First-principles data

hybrid DFT (HSE06) predicts that Sn on Si's site next to interstitial H in α-quartz SiO2 (P3221) (charge 0, spin 1/2, about C1 symmetry, nucleus: Si with 4 O at 1.59 to 1.62 Å, 3.3 Å from the atom with the most spin) (remark: the isotropic part lacks core polarization) has a ²⁹Si isotropic hyperfine coupling constant of -9.70 MHz and an axial component b of the ²⁹Si hyperfine tensor (A∥ = a + 2b) of -1.52 MHz.

DD-PBE0 on HSE06 geometries predicts that the Al–N complex (Al_Si–N_Si) in diamond cubic elemental silicon (Fd-3m, No. 227) (charge -1, spin 1/2, about Cs symmetry, nucleus: Si with 3 Si at 2.33 Å, with the most spin) (remark: the isotropic part lacks core polarization) has a ²⁹Si isotropic hyperfine coupling constant of -224 MHz and an axial component b of the ²⁹Si hyperfine tensor (A∥ = a + 2b) of -53.8 MHz.

PBEsol on HSE06 geometries predicts that the C–H complex (C_N–H_i) in disilicon dinitride oxide (Cmc21, No. 36) (charge -1, spin 1/2, about C1 symmetry, nucleus: Si with 1 O at 1.64 Å, 3 N at 1.74 to 1.84 Å and 1 H at 1.80 Å, 1.8 Å from the atom with the most spin) (remark: this charge is never the stable one; the isotropic part lacks core polarization) has a ²⁹Si isotropic hyperfine coupling constant of -84.6 MHz and an axial component b of the ²⁹Si hyperfine tensor (A∥ = a + 2b) of -13.0 MHz.

PBEsol on HSE06 geometries gives Ge on Si's site next to interstitial H in 4H-SiC (P63mc) (4H polytype, charge 0, spin 1/2, on the quasi-cubic site of Si, about Cs symmetry, nucleus: Si with 4 C at 1.88 to 1.89 Å, 3.95 Å from the atom with the most spin) (remark: this charge is never the stable one; the isotropic part lacks core polarization) a ²⁹Si isotropic hyperfine coupling constant of -25.5 MHz and an axial component b of the ²⁹Si hyperfine tensor (A∥ = a + 2b) of -3.68 MHz.